According to DD-PBE0 on HSE06 geometries, Au on In's site in zinc-blende InP in F-43m (charge +1, spin 3/2, about Td symmetry, nucleus: P with 4 In at 2.56 Å, 10.54 Å from the atom with the most spin, mean of 12 alike) (remark: the ground state is unsure; the isotropic part lacks core polarization) has an isotropic ³¹P hyperfine coupling constant of 2.13 MHz and an anisotropic part of the ³¹P hyperfine tensor, (A∥ − a_iso)/2 of 0.93 MHz.
At the HSE06 on r²SCAN geometries level, an In atom (neighbours O at 2.09, 2.14, 2.17, 2.23 and 2.46 Å; H at 1.83 Å; nearest metal Zn at 2.80 Å; 1.83 Å from the defect) at an O vacancy holding two H (charge 0; as two H on metals; the missing O was bonded to 3 In and 1 Zn; nearest metals Zn at 1.9 Å, In at 2.1 Å, In at 2.2 Å, In at 2.8 Å and In at 3.0 Å) in a-In-Zn-O (cation ratio In:Zn = 1:1) (remark: such values missed their lab check, which had only other elements; a learned potential made the glass; the sign means little, as η is near 1) shows a ¹¹⁵In quadrupolar coupling constant C_Q of 231 MHz and a quadrupolar asymmetry parameter η_Q of 0.92.
At the RPBE//rev-vdW-DF2 level, the dissociation of adsorbed Al(CH₃)Cl into adsorbed Al(CH₃) and Cl on the Al/Ru-terminated RuAl(110) surface shows a transition-state energy relative to the adsorbed reactant of 0.12 eV.
According to hybrid DFT (HSE06), Ga on Si's site next to Pt on Si's site in diamond cubic Si in Fd-3m (charge 0, spin 1/2, about Cs symmetry, nucleus: Si with 3 Si at 2.34 to 2.36 Å and 1 Pt at 2.35 Å, 2.35 Å from the atom with the most spin) (remark: the isotropic part lacks core polarization) has an eigenvalue of A(²⁹Si) closest to zero of -57.1 MHz, a middle principal silicon-29 HFC value by magnitude of -58.0 MHz and a ²⁹Si A-tensor eigenvalue of greatest magnitude of -135 MHz.
At the hybrid DFT (HSE06) level, Sc on Mg's site in MgZn7Se8 in F-43m (an ordered alloy, with the pure elements as reservoirs) (remark: a hybrid suits this metal reservoir poorly; not checked against measurements) shows a midgap formation energy of -0.79 eV, an energetically most favorable charge state, Fermi level halfway between VBM and CBM of 1 e and a defect formation energy ΔH_D,q (q = +1, E_F = E_V) of -2.03 eV.
According to optB88-vdW//rev-vdW-DF2, decomposition of adsorbed Ru(CO)₄ to adsorbed Ru(CO)₃ and adsorbed CO on Ru(0001) with 9.8 preadsorbed H atoms per nm² (1.02 nm² of surface per periodic cell) (remark: the same calculation in rev-vdW-DF2 missed its lab check on clean surfaces' barriers; the clean surface's value is doubtful) has a transition-state energy relative to that on the clean surface, both referenced to the gas phase of 0.54 eV.
At the LAK on r²SCAN geometries level, AlN (P63mc) with Y on 2.78% of the Al sites (1.3×10²¹ cm⁻³) (periodic array of neutral dopants, at the undoped r2SCAN lattice, no spin-orbit coupling) (remark: not checked against measurements) shows a center of the conduction-band Y d level relative to the valence band edge of 6.21 eV, a lowest energy of the yttrium d level in the conduction band, referenced to the top of the valence band of 5.79 eV, an upper edge of the Y d level in the conduction band relative to the VBM of 6.83 eV, a fractional occupation of the Y d level in the conduction band of 0.0 % and a fraction of the conduction-band Y d level localized on Y of 49 %.
At the rev-vdW-DF2 level, the band of the rock of CH3 bonded to N (the 3rd highest in wavenumber of 4 such; one mode per cell) at the reacting site after the step SiMe3(NMe2) → SiMe3* + NMe2* on bare Cu(110) (1.1 nm² cell) (remark: such values missed their lab check in r2SCAN+rVV10; the product may have lower forms) shows a harmonic normal-mode frequency of 1063 1/cm.
According to DFT (r2SCAN), a Zn atom (bonded to 4 O; 2.97 Å from the defect) at an O vacancy (charge +2; the missing O was bonded to 1 In and 2 Zn; nearest metals In at 2.2 Å, Zn at 2.7 Å, Zn at 2.8 Å, Zn at 2.8 Å and Zn at 3.0 Å) in non-crystalline In–Ga–Zn oxide with [In]:[Ga]:[Zn] = 5:1:6 (remark: such values missed their lab check; a learned potential made the glass; includes a lasting rearrangement of the glass) has a ⁶⁷Zn quadrupole coupling constant (C_Q) of 21.0 MHz and a quadrupolar asymmetry parameter η_Q of 0.41.
According to HISS, an O vacancy in the interfacial region of orthorhombic HfO₂(100) on amorphous SiO₂ (0.3 Å into the orthorhombic HfO2 from interface 1, at a site bonded to 2 Hf + 1 Si, Fermi level at the VBM of orthorhombic HfO2, against O2 molecules) (remark: one site in one model; includes a wider rearrangement of the stack; not checked against measurements) has a formation energy (q = +1) of 2.33 eV.
At the RPBE level, Sc at the Σ13 (431)[-111] STGB in bcc Mo (solute coverage of one atom per 1.01 nm²) (remark: the same calculation in r2SCAN missed its lab check) shows a segregation energy at the most stable site, relative to a substitutional site in bulk Mo (negative = favorable segregation) of -0.69 eV.
According to HSE06//r²SCAN+rVV10, the removal of one surface atom as CCl4(g) on initially bare diamond(100), with symmetric dimers (2×1), after adsorbing 4.0 Cl per nm² (1.01 nm² cell) (remark: not checked against measurements; an upper bound; r2SCAN+rVV10's magnetism here may be an artefact) has an E_removal (easiest site found, any ligands from the surface) of 9.93 eV.
According to DFT (r2SCAN), a N-for-O substitution paired with a Na-for-Mg substitution in MgO (charge +4, Cs symmetry, local vibrational mode: the 2nd highest of 3) has a fraction of the mode's kinetic energy localized on the defect's N atom of 0.57, a kinetic energy distribution (KED) fraction for the more strongly contributing of 2 O atoms located 1.43 Å from the defect N of 0.10, a kinetic energy distribution (KED) fraction for the more weakly contributing of 2 O atoms located 1.43 Å from the defect N of 0.10, a normalized kinetic energy distribution (KED) weight in the mode for a neighboring O atom 1.47 Å away from the defect's N of 0.04, a higher of the kinetic energy distribution (KED) fractions for the 2 magnesium atoms 2.16 Å from the defect's nitrogen of 0.03 and a squared amplitude of the normalised mass-weighted eigenvector on a Mg atom 2.16 Å from the defect N, smaller of 2 such values of 0.03.
According to r²SCAN+rVV10 on rescaled rev-vdW-DF2 geometries, Ag in place of one Si atom 5.0 Å below the Si/Ti-terminated TiSi(210) surface (axes b < c < a) (remark: the same calculation in rev-vdW-DF2 missed its lab check on pure metals) has a reaction energy ΔE for host + Ag(s) → Ag-substituted host + Si(s) of 2.61 eV.
At the DFT (r2SCAN) level, interstitial O in amorphous InGaZnO4 (cooled at 270 K/ps) (at a site where it rests at charge 0 as a peroxide ion, with O bonded to In at 2.15 Å, In at 2.21 Å, Zn at 2.36 Å, and O bonded to Zn at 1.99 Å, Zn at 2.12 Å, Fermi level at the conduction band minimum, against ½O2) (remark: a learned potential made the glass; not checked against measurements, and a related check on crystals missed; a single hole may be bound too weakly; one site in one model; a lower form of another sort isn't counted) shows a defect formation energy, q = -1 of -0.02 eV.
According to r²SCAN+rVV10, tetragonal (P42/nmc) ZrO2 with C on 3.12% of the anion sites and compensating vacancies on 3.12% of the O sites (stress-free, Zr32C2O60 cell) has a crystal volume per cation-sublattice site of 33.52 Å³.
At the optB88-vdW//rev-vdW-DF2 level, cyclic C(O)CCCHCHCH adsorbed on the Ir(100) surface (remark: the same calculation in rev-vdW-DF2 missed its lab check) shows a formation energy referenced to gas-phase H₂O, CH₄ and H₂ of 6.25 eV.
According to LAK on r²SCAN geometries, an O atom (neighbours Ga at 1.85 Å (which has 4 O), Zn at 1.86 Å (4 O), In at 2.06 Å (5 O); 2.32 Å from the defect) at an O vacancy (charge +2; the missing O was bonded to 1 In, 2 Ga and 1 Zn; nearest metals In at 2.3 Å, Zn at 2.4 Å, Ga at 2.6 Å, Ga at 2.7 Å and Ga at 3.1 Å) in non-crystalline In–Ga–Zn oxide with [In]:[Ga]:[Zn] = 3:2:1 (remark: such values missed their lab check; a learned potential made the glass) has a ¹⁷O QCC (C_Q) of 4.63 MHz and a quadrupolar asymmetry parameter η_Q of 0.32.
At the HISS level, a Si dangling bond (backed by three C) with P in place of the Si near the interface of nitrided SiO2 on the polar faces of 4H-SiC (0.7 Å into the 4H-SiC from interface 1, the Si face, (0001), of 4H-SiC against nitrided SiO2) (remark: one site in one model; the same calculation in HSE06 missed its lab check) shows an ε(+2/+1) − E_VBM, 4H-SiC of 0.01 eV and an ε(+1/0) − E_VBM, 4H-SiC of 1.03 eV.
According to harmonic transition-state theory on rev-vdW-DF2, loss of one Cl atom from adsorbed Al(C₂H₅)₂Cl to the surface, forming Al(C₂H₅)₂* and Cl*, on Al-terminated NiAl(100) (remark: this method missed its lab check on barriers) has a log10 of the forward rate constant in s⁻¹ at 200 °C of 11.2, a log10 of the forward rate constant in s⁻¹ at 300 °C of 11.5, a log10 of the forward rate constant in s⁻¹ at 400 °C of 11.6, a log10 k_b (s⁻¹ per site, unit coverages) at 300 °C of 8.8 and a log10 of the reaction probability per gas-surface collision at 300 °C of 0.0.
At the HSE06-D3(BJ)//r²SCAN+rVV10 level, the etch step *Ta + *OH + HI(g) → *Ta-I + H2O(g) (HI turning OH into H2O) on amorphous Ta₂O₅ slab terminated with OH at an areal density of 4.7 nm⁻² (r(Ta–O) 1.86, 1.90, 1.93, 1.97, 2.16 and 2.17 Å in the initial state, 1.27 nm² cell) (remark: not checked against measurements; a better way to the gas may need less; one patch of a glass that a learned potential made; the surface is metastable, as it has a lower form) shows a desorption energy E_des of the volatile product of 0.14 eV.
According to HSE06 on r²SCAN+rVV10 geometries, orthorhombic antipolar HfO₂ (space group No. 61, Pbca) containing uncompensated oxygen vacancies on 3.12% of the O sublattice (epitaxially matched to polar-phase (001) at -2% in-plane biaxial strain, oriented to minimize its own energy, Hf₃₂O₆₂ cell) (remark: not checked against measurements) has a ΔE_HOMO relative to the polar Pca2_1 film, aligned at the anions of 0.02 eV and a conduction band minimum relative to that of the polar Pca21 film (aligned at the anions) of 0.05 eV.
According to HISS + one-dimensional multiphonon theory with HSE06 coupling, Al on Ga's site next to Zn on Ga's site in wurtzite GaN in P63mc (net spin 1 μB at charge 0 and 0 μB at charge -1) (remark: from an extrapolated curve; other routes probably dominate; such values missed their lab check badly, and real capture can be far faster) has a direct NMP hole capture cross section, 300 K, charge state -1 of 1.3e-15 cm².
At the PBEsol + non-self-consistent spin-orbit coupling on rescaled r²SCAN geometries level, Pd₂Al₃ in P-3m1 (remark: not checked against measurements) shows a ballistic conductance per cross-sectional area of the bulk crystal for [2-1-10] transport at 300 K of 0.555 ×10¹⁵ S/m².